Calculations on a neutral tellurium vacancy in rhombohedral La2 P1 Te1 (R-3m) (calculated in a cell of 28 atoms) with r2SCAN yield an average outward breathing displacement of the defect's nearest neighbours of -0.004 angstrom and a largest displacement of a host atom of 0.039 angstrom.
With r²SCAN+D3(BJ), we obtain for a neutral selenium vacancy (site 3 of 3) in triclinic Cl6 I1 Se6 W1 (P-1) (calculated in a cell of 28 atoms) an average outward breathing displacement of the defect's nearest neighbours of -0.913 angstrom and a largest displacement of a host atom of 1.845 angstrom.
With PBEsol, we obtain for a neutral nickel vacancy (site 1 of 2) in hexagonal Co1 Ni6 Pt1 (P-6m2) (calculated in a cell of 24 atoms) an average outward breathing displacement of the defect's nearest neighbours of -0.023 angstrom and a largest displacement of a host atom of 0.075 angstrom.
Calculations on a neutral copper vacancy (site 1 of 2) in tetragonal Cu2 Rh1 Ta1 (I-4m2) (calculated in a cell of 36 atoms) with r2SCAN yield an average outward breathing displacement of the defect's nearest neighbours of -0.033 angstrom and a largest displacement of a host atom of 0.107 angstrom.